1. SnNiCuAg (R-3m), (10-10) face, thickness t = 3.8 Å: LDA (remark: doubtful: it includes the strain energy of another functional's geometry) surface energy 1.64 J/m2
2. Zr2MgN (R3m), (11-20) face, thickness t = 8.2 Å: r2SCAN+rVV10 surface energy 1.87 J/m2